B2 CoGa in Pm-3m, cubic | LDA | electronic density of states near the Fermi level (within about 0.2 eV): 0.577 states/eV per atom | avg. Fermi velocity vF: 2.726 10⁵ m/s | Drude plasma energy ħω_p averaged over directions: 4.416 eV | directionally averaged resistivity–mean free path product: 13.10 10⁻¹⁶ Ω m²
InGaPSb in P4mm, tetragonal | optB88-vdW | electronic density of states near the Fermi level (within about 0.2 eV): 0.391 states/eV per atom | avg. Fermi velocity vF: 7.589 10⁵ m/s
BeZnSe2 in R3m, +0.5% biaxial strain in the (0001) plane | PBEsol (remark: without LO-TO splitting) | highest optical phonon frequency at Γ: 513 cm⁻¹
potassium bromoplatinite in P4/mmm, tetragonal | PBEsol | frequency of the lowest Γ-point optical mode (negative values denote imaginary frequencies): 47.79 cm⁻¹
HfZrV2N4 in P4/mmm, tetragonal | MACE-MPA-0 (machine-learned potential) | Voigt–Reuss–Hill shear modulus: 102.5 GPa | polycrystalline Young's modulus (Hill): 268.3 GPa | elastic stiffness constant C11: 384.2 GPa | elastic stiffness constant C12: 176.2 GPa | elastic stiffness constant C13: 145.8 GPa | elastic stiffness constant C33: 405.9 GPa
CaRh2Ge2 in I4/mmm, tetragonal, same cell size and shape as CaRh2Si2 | WC | electronic density of states near the Fermi level (within about 0.2 eV): 0.312 states/eV per atom
NaCl-type potassium bromide, P = 1.5 GPa | PET-OMAD-S (machine-learned potential) | bulk modulus B0: 22 GPa; vs lab value: KBr (Fm-3m) at ambient pressure: bulk modulus 15 GPa
zinc silicon nitride in R3m, rhombohedral, biaxially strained by -1.5% in the (0001) plane | PBEsol on HSE06 bands with spin–orbit coupling | one-third of the trace of the electron mobility tensor at room temperature: 323.3 cm²/(V s) | average in-plane electron mobility at room temperature (strain plane): 363.8 cm²/(V s) | μe at room temperature (⊥ strained plane): 242.4 cm²/(V s) | directionally averaged hole mobility at room temperature: 49.56 cm²/(V s) | average hole drift mobility in the plane of strain at room temperature: 69.04 cm²/(V s)
TiSiCN in P4/mmm, tetragonal | LDA | V/N: 9.0 Å³ per atom
NaYS2 in R-3m, on the lattice of NaInS2 | PBEsol | frequency of the lowest Γ-point optical mode (negative values denote imaginary frequencies): 146.2 cm⁻¹
Sn3Si5 in P-4m2, tetragonal, same cell size and shape as Ge3Si5 | LDA | electronic density of states near the Fermi level (within about 0.2 eV): 0.045 states/eV per atom
B2 PdCu in Pm-3m, cubic, +2% strain along [110], no Poisson relaxation | MACE-MPA-0 (machine-learned potential) | strain energy Es: 3.977 meV per atom | uniaxial stress (tension positive): 4.503 GPa